Within r2SCAN, P₂Ru₂Y (I4/mmm) is found to have a lowest optical phonon at the zone centre (negative if imaginary) of 96.78 cm⁻¹. AgRh₂Y₃ (P4/mmm) (+1.5% (001) biaxial strain) was studied in PBEsol, where its lowest optical phonon at the zone centre (negative if imaginary) equals 55.55 cm⁻¹. HfN₃NbZr (P3m1) (-2.25% (0001) biaxial strain) was studied in HSE03, where its lowest optical phonon at the zone centre (negative if imaginary) equals 126.0 cm⁻¹. delta-Al₃Pd₂ (P-3m1) (+1% (11-20) biaxial strain) was studied in EAM (force field), where its lowest optical phonon at the zone centre (negative if imaginary) equals 88.68 cm⁻¹. Within PBEsol, AgPd₂Zr (I4/mmm) is found to have a lowest optical phonon at the zone centre (negative if imaginary) of 138.0 cm⁻¹, a resistivity from phonons at 300 K (in the basal plane) of 9.593 μΩ cm, a resistivity from phonons at 300 K (along c) of 10.21 μΩ cm, an electron-phonon coupling constant λ of 0.158 and an electrons' mean free path at 300 K of 15.73 nm. C₂MgO₆Sr (R-3) (+2% (0001) biaxial strain) was studied in r²SCAN+D3(BJ), where its lowest optical phonon at the zone centre (negative if imaginary) equals 83.74 cm⁻¹, its mean electronic relative permittivity equals 2.622, its long-wavelength refractive index (mean over directions) equals 1.619 and its birefringence (extraordinary less ordinary index) equals -0.177. Within PBEsol, AuClCs₂ (Cmcm) is found to have a lowest optical phonon at the zone centre (negative if imaginary) of 16.82 cm⁻¹. FrPdH (Cmcm) was studied in PET-MAD-S 1.6 (machine-learned potential), where its lowest optical phonon at the zone centre (negative if imaginary) equals 31.85 cm⁻¹. Within PET-OMAD-S (machine-learned potential), AlLa₃ (Pm-3m) is found to have a lowest optical phonon at the zone centre (negative if imaginary) of 29.54 cm⁻¹. Within rVV10, Ga₆SSe₅ (P3m1) (+2.4% axial strain in the [1-100] direction) is found to have a lowest optical phonon at the zone centre (negative if imaginary) of 15.85 cm⁻¹. Ag2HgGeS4 (I-42m) was studied in PET-OMAD-S (machine-learned potential), where its lowest optical phonon at the zone centre (negative if imaginary) equals 31.91 cm⁻¹. Within r²SCAN+D3(BJ), HS₂Sb (C2/m) (+2.4% (010) biaxial strain, out-of-plane dimension fixed) is found to have a lowest optical phonon at the zone centre (negative if imaginary) of -25.15 cm⁻¹. Within PET-OMAD-S+D3(BJ) (machine-learned potential), GaBP2 (P3m1) (-1.5% biaxial strain in the (0001) plane) is found to have a lowest optical phonon at the zone centre (negative if imaginary) of 53.01 cm⁻¹. CaCo₂SiSn (I4mm) was studied in r2SCAN, where its lowest optical phonon at the zone centre (negative if imaginary) equals 147.5 cm⁻¹. Ba₄ClHN₂ (R-3m) was studied in r2SCAN, where its lowest optical phonon at the zone centre (negative if imaginary) equals 25.71 cm⁻¹, its mean electronic relative permittivity equals 5.278 and its long-wavelength refractive index (mean over directions) equals 2.297. Cd2ZnSeTe2 (I-4m2) (+2.4% shear strain between [001] and [100]) was studied in r2SCAN, where its lowest optical phonon at the zone centre (negative if imaginary) equals 40.64 cm⁻¹.